Calculated properties

- amorphous In-Ga-Zn oxide (In:Ga:Zn = 2:1:1), Ga atom (bonded to 4 O; 3.88 Å from the defect) at an O vacancy (charge +2; the missing O was bonded to 2 In and 1 Ga; nearest metals In at 2.2 Å, Ga at 2.9 Å, Zn at 3.2 Å, In at 3.4 Å and Ga at 3.8 Å): HSE06 on r2SCAN geometries (remark: such values missed their lab check; a learned potential made the glass) gallium-71 quadrupolar coupling C_Q 26.0 MHz
- amorphous InGaZnO4, Ga atom (bonded to 4 O; 3.49 Å from the defect) at interstitial H (charge +1; as a hydroxyl; nearest metals Ga at 2.4 Å, Ga at 2.6 Å, In at 2.7 Å, In at 2.8 Å and In at 2.8 Å): HSE06 on r2SCAN geometries (remark: such values missed their lab check; a learned potential made the glass) gallium-71 quadrupolar coupling C_Q 19.1 MHz
- a-InGaO (In:Ga = 1:2), Ga atom (bonded to 5 O; 3.84 Å from the defect) at interstitial H (charge -1; as H on metal; nearest metals In at 1.9 Å, In at 1.9 Å, Ga at 2.7 Å, Ga at 2.8 Å and Ga at 3.3 Å): HSE06 on r2SCAN geometries (remark: such values missed their lab check; a learned potential made the glass; usually not the lowest form at this charge) gallium-71 quadrupolar coupling C_Q -12.6 MHz
- amorphous 2:1:3 indium-gallium-zinc oxide, Ga atom (bonded to 5 O at 1.87 to 2.08 Å), non-defective cell, melt-quench realization 1: HSE06 on r2SCAN geometries (remark: such values missed their lab check; a learned potential made the glass) gallium-71 quadrupolar coupling C_Q -11.1 MHz
- amorphous 4:1:1 indium-gallium-zinc oxide, Ga atom (with a share of the trapped electrons; neighbours O at 1.85, 1.87 and 1.90 Å; nearest metal In at 2.79 Å; 1.66 Å from the defect) at an O vacancy holding one H (charge -1; as H on metal; the missing O was bonded to 4 In; nearest metals Ga at 1.7 Å, In at 1.7 Å, In at 1.8 Å, In at 3.2 Å and Zn at 3.6 Å): r²SCAN (remark: such values missed their lab check; a learned potential made the glass; it may ionize in a larger cell; metals trap two of the electrons, and in HSE06 such forms are almost never as stable as charge +1; the sign means little, as η is near 1) gallium-71 quadrupolar coupling C_Q 9.7 MHz, asymmetry ηQ of the quadrupole coupling tensor 0.83
- amorphous In-Ga-Zn oxide (In:Ga:Zn = 1:1:2), Ga atom (bonded to 4 O; 2.59 Å from the defect) at interstitial H (charge -1; as a hydroxyl; nearest metals Zn at 2.6 Å, Zn at 2.6 Å, Ga at 2.6 Å, Ga at 2.6 Å and In at 2.9 Å): HSE06 on r2SCAN geometries (remark: such values missed their lab check; a learned potential made the glass; metals trap two of the electrons, and in HSE06 such forms are almost never as stable as charge +1; includes a lasting rearrangement of the glass) gallium-71 quadrupolar coupling C_Q 19.0 MHz
- amorphous 2:2:1 indium-gallium-zinc oxide, Ga atom (bonded to 5 O; 2.70 Å from the defect) at interstitial H (charge -1; as a hydroxyl; nearest metals Ga at 2.3 Å, In at 2.6 Å, In at 2.7 Å, Ga at 2.7 Å and In at 2.9 Å): HSE06 on r2SCAN geometries (remark: such values missed their lab check; a learned potential made the glass; the structure isn't a minimum in HSE06; metals trap two of the electrons, and in HSE06 such forms are almost never as stable as charge +1) gallium-71 quadrupolar coupling C_Q 13.4 MHz
- amorphous In-Ga-Zn oxide (In:Ga:Zn = 1:2:1), Ga atom (bonded to 5 O at 1.86 to 2.00 Å), defect-free, quenched sample 3: HSE06 on r2SCAN geometries (remark: such values missed their lab check; a learned potential made the glass) gallium-71 quadrupolar coupling C_Q 14.5 MHz
- amorphous 1:3:6 indium-gallium-zinc oxide, Ga atom (bonded to 4 O; 2.98 Å from the defect) at interstitial H (charge -1; as a hydroxyl; nearest metals Zn at 2.5 Å, Zn at 2.6 Å, In at 2.7 Å, Ga at 3.0 Å and Zn at 3.0 Å): LAK on r2SCAN geometries (remark: such values missed their lab check; a learned potential made the glass; it may ionize in a larger cell; metals trap two of the electrons, and in HSE06 such forms are almost never as stable as charge +1; includes a lasting rearrangement of the glass) gallium-71 quadrupolar coupling C_Q 19.5 MHz
- a-GaZnO (Ga:Zn = 1:2), Ga atom (bonded to 4 O; 3.76 Å from the defect) at an O vacancy holding one H (charge -1; as H on metal; the missing O was bonded to 2 Ga and 1 Zn; nearest metals Ga at 1.6 Å, Ga at 1.7 Å, Zn at 2.1 Å, Zn at 2.6 Å and Zn at 3.5 Å): r²SCAN (remark: such values missed their lab check; a learned potential made the glass; metals trap two of the electrons, and in HSE06 such forms are almost never as stable as charge +1; the sign means little, as η is near 1) gallium-71 quadrupolar coupling C_Q 16.6 MHz, asymmetry ηQ of the quadrupole coupling tensor 0.90
- Ga2O3 (amorphous), Ga atom (bonded to 5 O; 3.32 Å from the defect) at an O vacancy holding one H (charge -1; as H on metal; the missing O was bonded to 3 Ga; nearest metals Ga at 1.1 Å, Ga at 1.6 Å, Ga at 2.5 Å, Ga at 3.1 Å and Ga at 3.4 Å): r²SCAN (remark: such values missed their lab check; a learned potential made the glass; metals trap two of the electrons, and in HSE06 such forms are almost never as stable as charge +1) gallium-71 quadrupolar coupling C_Q -14.8 MHz, asymmetry ηQ of the quadrupole coupling tensor 0.52
- amorphous 5:1:3 indium-gallium-zinc oxide, Ga atom (bonded to 5 O at 1.88 to 2.01 Å), non-defective cell, melt-quench realization 3: LAK on r2SCAN geometries (remark: such values missed their lab check; a learned potential made the glass) gallium-71 quadrupolar coupling C_Q -15.5 MHz
- amorphous In-Ga oxide (In:Ga = 1:1), Ga atom (bonded to 4 O at 1.81 to 1.88 Å), defect-free, quenched sample 3: HSE06 on r2SCAN geometries (remark: such values missed their lab check; a learned potential made the glass) gallium-71 quadrupolar coupling C_Q 10.3 MHz
- amorphous Ga-Zn oxide (Ga:Zn = 5:1), Ga atom (neighbours O at 1.85, 1.88 and 1.93 Å; H at 1.64 Å; nearest metal Ga at 3.06 Å; 1.64 Å from the defect) at an O vacancy holding one H (charge +1; as H on metal; the missing O was bonded to 2 Ga and 1 Zn; nearest metals Ga at 1.9 Å, Ga at 2.0 Å, Ga at 3.2 Å, Ga at 3.3 Å and Zn at 3.5 Å): r²SCAN (remark: such values missed their lab check; a learned potential made the glass) gallium-71 quadrupolar coupling C_Q 18.0 MHz, asymmetry ηQ of the quadrupole coupling tensor 0.36
- amorphous In-Ga oxide (In:Ga = 1:5), Ga atom (bonded to 4 O; 3.81 Å from the defect) at interstitial H (charge -1; as H on metal; nearest metals Ga at 1.7 Å, Ga at 1.8 Å, Ga at 2.3 Å, Ga at 2.8 Å and In at 3.3 Å): r²SCAN (remark: such values missed their lab check; a learned potential made the glass; usually not the lowest form at this charge) gallium-71 quadrupolar coupling C_Q -18.3 MHz, asymmetry ηQ of the quadrupole coupling tensor 0.20
- amorphous In-Ga-Zn oxide (In:Ga:Zn = 4:2:3), Ga atom (bonded to 4 O; 3.20 Å from the defect) at interstitial H (charge -1; as H on metal; nearest metals Zn at 1.7 Å, In at 2.0 Å, Zn at 2.4 Å, Ga at 3.2 Å and In at 3.2 Å): HSE06 on r2SCAN geometries (remark: such values missed their lab check; a learned potential made the glass; usually not the lowest form at this charge) gallium-71 quadrupolar coupling C_Q 17.0 MHz
- amorphous 1:4:1 indium-gallium-zinc oxide, Ga atom (bonded to 4 O; 3.04 Å from the defect) at an O vacancy holding two H (charge +2; as one H on metal and a hydroxyl; the missing O was bonded to 3 Ga; nearest metals Ga at 1.8 Å, Ga at 2.4 Å, Ga at 2.8 Å, Ga at 2.9 Å and Ga at 3.1 Å): HSE06 on r2SCAN geometries (remark: such values missed their lab check; a learned potential made the glass; the sign means little, as η is near 1) gallium-71 quadrupolar coupling C_Q -24.0 MHz
- amorphous 1:3:2 indium-gallium-zinc oxide, Ga atom (bonded to 4 O at 1.82 to 1.86 Å) (the higher in coupling of 2 such), non-defective cell, melt-quench realization 4: HSE06 on r2SCAN geometries (remark: such values missed their lab check; a learned potential made the glass) gallium-71 quadrupolar coupling C_Q 14.0 MHz
- amorphous In-Ga-Zn oxide (In:Ga:Zn = 2:3:1), Ga atom (bonded to 4 O; 3.56 Å from the defect) at an O vacancy (charge +2; the missing O was bonded to 1 In and 2 Ga; nearest metals In at 2.1 Å, Ga at 2.3 Å, Ga at 2.5 Å, Ga at 2.6 Å and Ga at 3.5 Å): LAK on r2SCAN geometries (remark: such values missed their lab check; a learned potential made the glass) gallium-71 quadrupolar coupling C_Q 21.3 MHz